Formula	Symmetry	Method	Remark	Result
GaInSbAs	Pm	SevenNet-l3i5 (machine-learned potential)	-	heat of formation -0.19 eV/atom
K4Pb2Bi3Sb	Cm	HSE06 hybrid DFT	doubtful	calculated band gap 0.33 eV